First-principles data

Q: What does optB86b-vdW on r²SCAN geometries give for Ta migration by the vacancy mechanism in HfC in Fm-3m (on Hf's site, paired with a vacancy of Hf) (remark: the same calculation in r2SCAN missed its lab check)?
A: The activation energy of diffusion at a fixed vacancy concentration is 6.14 eV.

Q: What does DFT-r2SCAN give for Si diffusion via vacancies in AlRh in Pm-3m (starting from Si_Rh + V_Rh, lowest-energy pair with Si moved to the Al site) (remark: this method missed its lab check; an upper bound)?
A: The activation energy of diffusion at a fixed vacancy concentration is 2.78 eV.